Calculated properties

| compound | space group | case | functional | remark | result |
|---|---|---|---|---|---|
| La$_{2}$BaSe$_{3}$ | P$\bar{3}$m1 | - | GGA-PBEsol | - | volume per atom 29.4 Å³ per atom |
| Co$_{2}$PtSc | P4/mmm | - | r²SCAN-L | - | DOS near E$_{F}$ (about ±0.2 eV) 0.660 states/eV per atom; mean Fermi velocity ⟨v$_{F}$⟩ 2.900 10⁵ m/s; spin polarization around the Fermi energy -79.76 %; highest spin moment of any atom 1.538 μB |
| CoPt$_{2}$Sc | P4/mmm | - | GGA-PBEsol | - | DOS near E$_{F}$ (about ±0.2 eV) 0.898 states/eV per atom; mean Fermi velocity ⟨v$_{F}$⟩ 2.704 10⁵ m/s; spin polarization around the Fermi energy -70.98 %; highest spin moment of any atom 1.470 μB |
| CuCoAs | F$\bar{4}$3m | - | PET-OMat-S (machine-learned potential) | - | isotropic shear modulus μ (Hill approximation) 30.10 GPa; VRH Young's modulus 83.22 GPa; C11 139.0 GPa; C12 107.6 GPa; C44 46.41 GPa; ν (Hill average) 0.383 |
| copper germanium sulfide | Cm | chemically ordered, Cm | GGA-PBEsol | - | DOS near E$_{F}$ (about ±0.4 eV) 0.361 states/eV per atom; total-energy difference E − E(ordered Cc) 77.21 meV atom⁻¹ |
| CdLi$_{2}$GeS$_{4}$ | I$\bar{4}$2m | - | PET-MAD-S 1.6 (machine-learned potential) | - | incompressibility 44 GPa |
| Rb2PdS2 | Cmc21 | - | r²SCAN | - | volume per atom 27.3 Å³ per atom |
| Zn$_{5}$CdSSe$_{5}$ | P3m1 | - | GGA-PBEsol | - | unit-cell parameter a 3.996 Å; length of lattice vector c 19.72 Å; density ρ 5.274 g/cm^3; mean nearest-neighbour (NN) spacing 2.426 Å |
| Sn$_{3}$Ga$_{2}$Cd$_{2}$ | P$\bar{1}$ | - | GGA-PBEsol | - | formation energy from the elements 0.06 eV atom⁻¹ |
| Ba2RuPbS6 | P4/mmm | at 2 GPa | r²SCAN | - | volume per atom 24.5 Å³ per atom |
| MnTiTe$_{4}$ | P$\bar{3}$m1 | (0001)-plane biaxial strain: +1.5% | HSE | - | theoretical E$_{g}$ 0.00 eV |
| ordered Cd$_{0.6}$Hg$_{0.4}$S | Imm2 | (001)-plane biaxial strain: +0.75% | HSE | - | longest S–neighbour distance in the first coordination sphere 2.569 Å; lattice strain Δd/d$_{0}$ of the (001) planes -1.101 % |
| SbGa$_{2}$NAs$_{2}$ | Imm2 | - | r²SCAN | - | volume per atom 20.8 Å³ per atom |
| Ti$_{2}$SrEuO$_{6}$ | I$\bar{4}$2m | (001)-plane biaxial strain: +0.75% | GGA-PBEsol | - | lattice strain Δd/d$_{0}$ of the (001) planes -0.515 % |
| FeBaSbO$_{6}$ | P312 | with the lattice vectors of BaRuSbO$_{6}$ | HSE | - | magnetic moment per atom 0.33 μB/atom |
| Fe$_{2}$Ni$_{5}$Mn | I4/mmm | (001)-plane biaxial strain: -1% | GGA-PBEsol | - | volume per atom 10.7 Å³ per atom |
| AuCsS$_{2}$ | Cmcm | - | DD-r²SCANH | - | theoretical E$_{g}$ 2.84 eV |
| ordered Ba$_{0.5}$Sr$_{0.5}$TiSn$_{2}$O$_{6}$ | I4mm | (001)-plane biaxial strain: -2% | HSE | - | theoretical smallest direct gap 3.249 eV |
| Ba2BiSb3O8 | Cm | - | r²SCAN+D3(BJ) | - | electron band mass 2.14 m₀ |
| InCo$_{2}$Nb$_{2}$ | P4/mbm | - | LAK | doubtful: it includes the strain energy of another functional's geometry | formation energy from the elements 0.11 eV atom⁻¹ |
| Cu$_{3}$NO$_{4}$ | P$\bar{3}$m1 | - | r²SCAN+D3(BJ) | - | density ρ 5.665 g/cm^3; mean nearest-neighbour (NN) spacing 1.616 Å; unit-cell parameter a 5.987 Å; length of lattice vector c 5.074 Å; mean N-site bond distance (CN = 4) 1.390 Å |
| ZnRu$_{4}$Sc$_{3}$ | R$\bar{3}$m | - | PET-OMat-S (machine-learned potential) | - | lowest optical-branch frequency at the BZ center (negative for an imaginary mode) 98.55 cm-1 |
| ordered In$_{0.25}$Al$_{0.75}$P$_{0.5}$As$_{0.5}$ | Cmm2 | - | DD-RSH-CAM | - | theoretical smallest direct gap 2.004 eV |
| Ga$_{4}$Fe$_{5}$Mn | P4/mmm | +2.25% shear, axes [100] and [001] | OFR2 | - | magnetic moment per atom 0.48 μB/atom |
| Ga$_{2}$Ti$_{6}$P | P$\bar{6}$2m | - | GGA-PBEsol | - | formation energy from the elements -0.71 eV atom⁻¹ |
| ordered Sc$_{0.5}$Ga$_{0.5}$N | P$\bar{3}$m1 | - | r²SCAN | - | volume per atom 10.5 Å³ per atom |
| Nb$_{2}$PdSe$_{6}$ | - | sheet | LDA | - | DOS near E$_{F}$ (about ±0.2 eV) 0.218 states/eV per atom |
| zirconium disulfide | R$\bar{3}$m | - | rev-vdW-DF2 | - | volume per atom 22.7 Å³ per atom |
| AgLiB$_{2}$S$_{4}$ | I$\bar{4}$ | +1.12% shear, axes [110] and [001] | r²SCAN | - | energy relative to the unstrained structure 0.245 meV atom⁻¹; shear component of the stress tensor 0.501 GPa |
| Au$_{3}$NiZr$_{2}$ | P4mm | - | MACE-MPA-0 (machine-learned potential) | - | incompressibility 154 GPa |
| ordered CdSe$_{0.5}$Te$_{0.5}$ | P3m1 | ε$_{biax}$ = +3% in the (11$\bar{2}$0) plane, all other strains zero | bond-order (force field) | - | energy relative to the unstrained structure 16.48 meV atom⁻¹; avg. in-plane stress (+ = tension) 2.679 GPa |
| ZnSc$_{3}$N | Cmcm | - | MACE-MPA-0 (machine-learned potential) | without LO-TO splitting | highest-frequency Γ mode without LO–TO splitting 393 cm-1 |